Computed values

Compound	Symmetry	Case	Theory	Remark	Result
cyclo[C(CH)CHCHCHCH]* + O* → cyclo[C(C)CHCHCHCH]* + OH* on Ir(111)	-	-	rev-vdW-DF2	this method missed its lab check	transition-state energy relative to the separately adsorbed reactants 1.34 eV
α-In2Se3/α-In2Se3 bilayer (top layer fourfold side up, bottom layer fourfold side down) undergoing interlayer translation from AbBcA BaCcB to AbBcA CbAaC	-	biaxial strain ε = +2%, site order: bottom to top, uppercase = anion	r²SCAN+rVV10	this method missed its lab check	width of a shear stacking boundary according to the Frenkel-Kontorova model 3.26 nm
gaseous CF2ClBr	-	name: bromochlorodifluoromethane	ωB97M-V without VV10//ωB97X-D3(BJ)	-	molecular dipole moment 0.60 D; isotropic static electronic polarizability 7.69 Å^3
two H at a single O vacancy site in amorphous In Ga Zn oxide with In, Ga and Zn in the atomic ratio 3:1:1	-	averaged over sites	HSE06 (relaxed in HSE06)	a learned potential made the glass; not checked against measurements; the RPA puts such levels lower in energy	E_c − ε(2+/0) -0.83 eV; E_C − ε(+2/0) after any downhill hop in each charge state -0.65 eV
zincblende GaAs	F-43m	N_i, charge 0, spin 1/2, about C2v symmetry, nucleus: Ga with 4 As at 2.41 to 2.44 Å, 2.41 Å from the atom with the most spin, mean of 2 alike	r²SCAN on HSE06 geometries	-	local spin population from Voronoi analysis 0.000 electrons
wurtzite GaN	P63mc	Li on Ga's site next to a vacancy of N, net spin 0 μB at charge +1 and 1 μB at charge 0	DD-r²SCAN	one charge is never the lowest (negative U); such barriers missed their lab check, and real ones can be far lower	electron capture barrier from Marcus theory (initial charge state +1) 0.30 eV; classical hole capture barrier at charge 0 from the configuration coordinate diagram 0.14 eV; Marcus activation energy for hole capture by the defect in charge state 0 0.08 eV
Hf0.5Zr0.5O2 (T phase, P42/nmc symmetry)	-	film constrained in plane to the (001) net of the polar phase, biaxially strained by -1%, own lowest-energy orientation, alloy modeled by one Hf16Zr16O64 SQS	r²SCAN+rVV10	not checked against measurements	shortest pseudocubic lattice parameter 4.989 angstrom; b_pc (a_pc ≤ b_pc ≤ c_pc) 5.084 angstrom; longest edge of the pseudocubic cell 5.198 angstrom
gaseous V(NH2)3	-	name: triamidovanadium	CCSD(T)//ωB97X-D3(BJ)	not checked against measurements; spin-contaminated	vertical ionization potential 7.57 eV
glassy InGaZnO4	-	In atom (neighbours O at 2.11, 2.15, 2.17, 2.19 and 2.24 Å; nearest metal Zn at 3.13 Å; 2.07 Å from the defect) with the most spin in its sphere at an O vacancy (charge +1; the missing O was bonded to 3 In and 1 Ga; nearest metals In at 2.1 Å, In at 2.3 Å, Ga at 2.3 Å, In at 2.5 Å and Ga at 3.4 Å)	LAK on r²SCAN geometries	a learned potential made the glass; it may ionize in a larger cell; this form is never the stable one in HSE06	s-channel spin population in the atom's projector augmented-wave sphere 0.047 electrons; p-projected spin density integrated over the atomic PAW sphere 0.022 electrons; d-orbital spin population in the atom's PAW sphere 0.003 electrons
the transition state of the gas-phase ligand exchange Rh(acac)(cod) + BH3 → RhH(cod) + BH2OC(CH3)(CHC(CH3)(O))	-	singlet path, step 2 of 2; acac: acetylacetonate, cod: 1,5-cyclooctadiene	ωB97X-D3(BJ)	-	B–O separation for the bond created by the reaction 1.48 angstrom; Mayer bond index of the B-O bond that the reaction creates 0.85
a free-standing (100) film of 8 cation layers cut from tetragonal (P42/nmc) Hf0.5Zr0.5O2	-	indexed on a 3.6 × 3.6 × 5.2 Å cell, Hf and Zr in alternate planes, with 2 H2O taken up on each face per 37 Å² cell	r²SCAN+rVV10	not checked against measurements; sensitive to the arrangement of H; the k-mesh can miss a band edge	E_vac − E_CBM(bulk) averaged over both faces 0.80 eV
hexagonal La2O3	-	Ti_La, lowest formation energy configuration for each q	HSE06 hybrid DFT	the supercell may bias an open shell's anisotropy; not checked against measurements	CTL (+1/0) referenced to the valence band edge, cell volume changed hydrostatically by -1.5% 4.044 eV; CTL (+1/0) referenced to the valence band edge, cell volume changed hydrostatically by +1.5% 4.120 eV; thermodynamic transition level ε(+1/0) relative to the valence band maximum under -2% biaxial strain in the (001) plane 4.103 eV; thermodynamic transition level ε(+1/0) relative to the valence band maximum under +2% biaxial strain in the (001) plane 3.993 eV; CTL (+1/0) from the valence band edge at -1% strain, [100] uniaxial loading, most favourable orientation 4.048 eV; CTL (+1/0) from the valence band edge at +1% strain, [100] uniaxial loading, most favourable orientation 4.056 eV
lone iridium adatom on the graphene surface	-	-	transition-state theory on rev-vdW-DF2 with r²SCAN+rVV10's prefactor	the same calculation in r2SCAN+rVV10 missed its lab check on barriers; only a scale, as the barrier is under 3 kT	hop frequency per pathway in the easiest direction at 25 °C 3e+11 s⁻¹; hop frequency per pathway in the easiest direction at 100 °C 4.1e+11 s⁻¹; hop frequency per pathway in the easiest direction at 250 °C 5.6e+11 s⁻¹; hop frequency per pathway in the easiest direction at 400 °C 6.8e+11 s⁻¹
α-cristobalite SiO2(101) with 4.9 single silanols per nm²	-	reaction O-H* + SiHCl3 → O-SiHCl2* + HCl (first ligand exchange), 1.63 nm² cell	HSE06-D3(BJ)//r²SCAN+rVV10	r2SCAN+rVV10 missed its lab check on barriers	ΔE‡ (from the adsorbed state) 0.79 eV; transition-state energy relative to the separated reactants 0.26 eV; reverse reaction barrier relative to the adsorbed product state 1.14 eV; overall activation energy, largest rise from any state to a later one, with desorption included 0.79 eV
reaction Ru(Me-amd)2(CO)2* + O* → Ru(Me-amd)2(CO)* + CO2* on Ru(10-11)	-	Me-amd: N,N'-dimethylacetamidinate	RPBE//rev-vdW-DF2	this method puts whole depositions too far uphill	ΔE_rxn (species adsorbed separately) 0.35 eV
Si(100)-(2×1) with the dangling bond of every dimer atom saturated by one Cl	-	N atom (bonded to 2 C, and to Si of the surface) of intact adsorbed imidazole, 0.85 nm⁻² coverage	HSE06 ΔSCF on r²SCAN+rVV10 geometries	not checked against measurements; a bond of the surface opens	core-level N 1s binding-energy shift (relative to N bonded to 2 C in gaseous imidazole) 2.01 eV
gaseous WCl5	-	name: tungsten pentachloride	ωB97M-V//ωB97X-D3(BJ)	-	W(5d) character of the hole left by vertical ionisation 62 %; Cl(3p) character of the hole left by vertical ionisation 35 %; rms radius of the orbital vacated by ionization without geometry relaxation 1.8 angstrom
the reaction CH3N(CH2)CH3* → CH3N(CH2)CH2* + H* on Al/Rh-terminated RhAl(110)	-	-	optB88-vdW//rev-vdW-DF2	not checked against measurements	ΔE_rxn (species adsorbed separately) 0.06 eV
Cu2O(100) with bridging OH at an areal density of 5.6/nm², standing in for copper's native oxide	-	reaction O-H* + MoCl5 → O-MoCl4* + HCl, A = 1.43 nm² per cell	rev-vdW-DF2//r²SCAN+rVV10	r2SCAN+rVV10 missed its lab check on barriers; a lower path may exist	transition-state energy relative to the separated reactants -1.49 eV
LaPt	Cmcm	-	RPBE + Boltzmann transport	the same calculation in r2SCAN missed its lab check	phonon-limited electrical resistivity along a at 673 K 41.9 uOhm cm; ρ_b(673 K), phonon-limited 54.7 uOhm cm; ρ_ph along the c axis at 673 K 30.3 uOhm cm; direction-averaged phonon-limited resistivity at 673 K 39.9 uOhm cm
tantalum silicide TaSi2	P6222	off-center F_Ta	RPBE	not checked against measurements	relative formation energy of F (most stable site = 0) under extreme Ta-rich conditions, at which a native defect forms at no energy cost 3.28 eV; relative formation energy of F (most stable site = 0) under extreme Si-rich conditions, at which a native defect forms at no energy cost 0.00 eV; E_f − E_f,min for F sites at mid-range chemical potentials 0.47 eV
MgF2(110)	-	reaction MgBr* + F* + HBr(g) → MgBr2* + HF(g) at a top Mg atom (originally bonded to 5 F), 1.58 nm² cell	RPBE//r²SCAN+rVV10	not checked against measurements; a state may be metastable	reaction energy of ligand uptake 0.63 eV
loss of O⁻ from gaseous NbOCl3⁻ to give NbCl3	-	-	ωB97M-V//ωB97X-D3(BJ)	not checked against measurements; unsure, as CCSD(T) disagrees	dissociation energy at 0 K 8.16 eV
the transition state of the gas-phase oxidative addition Ir(MeCp) + CH3OH → IrH(CH3O)(MeCp)	-	singlet path	ωB97X-D3(BJ)	-	imaginary-mode wavenumber (magnitude) 1162 cm-1; Hirshfeld group charge Q of the atoms originating from the first reactant 0.01 e